Computed values

[DFT (PBE)] C6Si5Ta (No. 6): mean distance between the tantalum site and the 4 closest atoms = 2.063 Å